formula & space group & case & functional & result \\
\hline
Cr₃O₁₆Ti₅ & #8 & - & r2SCAN+U & volumetric mass density 4.45 g/cm³; decomposition energy ΔEd (compound minus competing phases) 45 meV/atom \\
B₂Hf₅Ti₂ & #11 & - & r2SCAN & heat of formation -0.4 eV per atom \\
Ga₆Ta & #123 & - & the learned potential PET-MAD, at its own relaxed structure and not DFT's & equilibrium volume predicted by a machine-learned interatomic potential 16.85 Å³ per atom; ML-potential energy of formation for structures optimised with the same potential -0.066 eV per atom; MLIP energy above competing phases (MLIP-relaxed structures) 70 meV/atom \\
tritin tetraoxide & #135 & - & r2SCAN+rVV10 & volumetric mass density 6.06 g/cm³; decomposition energy ΔEd (compound minus competing phases) 49 meV/atom; cohesive energy 4.74 eV per atom \\
Fe₂GaGe₂SiY₂ & #1 & double counting: fixed, bands: r2scan, kelvin: 600 & r2SCAN+DMFT at 600 K with a fixed double counting & share of the density of states projected onto magnetic ions at the poorer gap edge in dynamical mean-field theory (0 if there is no gap or a wide band sets it) 0.00 % \\
CaNi₃P₃S₃Sc₅ & #36 & - & r2SCAN & atomic volume 17 Å³ per atom \\
Ag₂₆O₃₄W₇ & #5 & - & HSE06 & atomic volume 19 Å³ per atom \\
bismuth orthoniobate & #9 & - & r2SCAN & B0 20 GPa \\
BeRbSb & #129 & - & r2SCAN & atomic volume 28 Å³ per atom \\
GaMn₄Zn₄ & #139 & - & r2SCAN & B0 92 GPa \\
Mg₃O₅Zr & #29 & - & r2SCAN & theoretical bandgap 4.1 eV \\
Be₂N₆Si₃Zn & #8 & - & r2SCAN & decomposition energy ΔEd (compound minus competing phases) 52 meV/atom \\
In₄C₃H₁₀SF₁₂ & #8 & - & r2SCAN & volumetric mass density 3.58 g/cm³; cohesive energy 3.88 eV per atom \\
B₃₄O₉S₂₈ & #146 & - & r2SCAN+rVV10 & B0 57 GPa \\
BeZrTe & Cmcm & - & r2SCAN & volumetric mass density 5.96 g/cm³; decomposition energy ΔEd (compound minus competing phases) 5 meV/atom; N(EF) 0.23 per eV per atom \\
GaNbO₅Sb & #15 & - & r2SCAN+rVV10 & volumetric mass density 5.90 g/cm³; decomposition energy ΔEd (compound minus competing phases) 70 meV/atom; cohesive energy 5.56 eV per atom \\
LaCu2Au4 & C2/c & - & r2SCAN & theoretical bandgap 0.0 eV \\
GaMn₃V₂ & #164 & (101̄2)-oriented surface & r2SCAN & surface energy per unit area 2.0 J/m² \\
F₂Na₂OZn & #36 & - & r2SCAN & net magnetization 0.0 μB/atom \\
InRhRuSb₄ & #7 & - & r2SCAN+rVV10 & net magnetization 0.0 μB/atom \\
MoO₄P & #74 & - & r2SCAN+U & theoretical bandgap 3.7 eV \\
Ni2Zn2H & Cmce & - & r2SCAN & net magnetization 0.0 μB/atom \\
Au₃HO₈Se₂ & #2 & - & r2SCAN & heat of formation -0.4 eV per atom \\
CrMnO₄Si & #14 & - & r2SCAN+U & largest local moment 4.19 μB; net magnetization 0.00 T; energetic preference for ferromagnetism over the lowest-lying alternative ordering -37.6 meV per magnetic atom \\
Hf₃N₃Y & #11 & - & r2SCAN & heat of formation -1.7 eV per atom \\
K₇P₃ & #11 & - & r2SCAN+rVV10 & heat of formation -0.4 eV per atom \\
GeMnS₃ & #81 & - & r2SCAN+rVV10 & atomic volume 23 Å³ per atom \\
Th4CoPd14In & C2/m & (11-2) surface & r2SCAN & surface energy per unit area 1.4 J/m² \\
Co4NiPt3 & I4/mmm & - & r2SCAN & net magnetization 1.2 μB/atom \\
Ni₃O₅Sn & #7 & - & r2SCAN+U+rVV10 & heat of formation -1.4 eV per atom \\
orthorhombic CuGeO3 & Pmma & - & r2SCAN+U & heat of formation -1.5 eV per atom \\
CCoY & #131 & (001)-oriented surface & PBEsol & work function Φ 4.8 eV \\